{"compound": "SnGeSiN4", "space_group": "Pm", "method": "SevenNet-l3i5 (machine-learned potential)", "lowest optical-branch frequency at the BZ center (negative for an imaginary mode) [1/cm]": 75.60}
{"compound": "ordered Sn₀.₅Ge₀.₅", "space_group": "Pmma, #51", "system": "sheared by +0.75% between the [100] and [010] axes", "method": "PET-OMAD-S (machine-learned potential)", "lowest optical-branch frequency at the BZ center (negative for an imaginary mode) [1/cm]": 47.27}
{"compound": "hexagonal-diamond Ge", "space_group": "P63/mmc", "system": "-1% uniaxial strain along [11-20]", "method": "DFT-PBEsol", "lowest optical-branch frequency at the BZ center (negative for an imaginary mode) [1/cm]": 47.53}
{"compound": "NiPdPt₂Si₄", "space_group": "Pm, #6", "method": "PET-OMat-S (machine-learned potential)", "lowest optical-branch frequency at the BZ center (negative for an imaginary mode) [1/cm]": 52.49}
{"compound": "Heusler AlMn₂V", "space_group": "Fm3̄m, #225", "method": "DFT-r2SCAN", "remark": "doubtful", "lowest optical-branch frequency at the BZ center (negative for an imaginary mode) [1/cm]": 191.8}
{"compound": "antifluorite Rb2S", "space_group": "Fm-3m", "system": "-3% biaxial strain in the (001) plane, other dimensions held", "method": "MACE-MPA-0 (machine-learned potential)", "lowest optical-branch frequency at the BZ center (negative for an imaginary mode) [1/cm]": 80.60}
{"compound": "2H-gold", "system": "under biaxial strain of -0.5% in the (112̄0) plane", "method": "optB88-vdW", "lowest optical-branch frequency at the BZ center (negative for an imaginary mode) [1/cm]": 37.46}
{"compound": "Al₂LaCaO₆", "space_group": "Fm3̄m, #225", "method": "DFT-PBE", "lowest optical-branch frequency at the BZ center (negative for an imaginary mode) [1/cm]": -32.61}